Calculated properties

DFT-HSE06 predicts that tantalum at an interstitial site in monoclinic HfO$_2$ (charge -2, spin 1/2, about C1 symmetry, nucleus: Hf with 7 O at 2.09 to 2.26 Å, 2.86 Å from the atom with the most spin) (remark: hardly checked against measurements for such a metal; this charge is never the stable one; the orbital term is left out, and may be large; the isotropic part lacks core polarization) has an A$_{iso}$(¹⁷⁷Hf) of -13.9 MHz and a dipolar ¹⁷⁷Hf hyperfine coupling constant T (A∥ = a$_{iso}$ + 2T) of -1.97 MHz.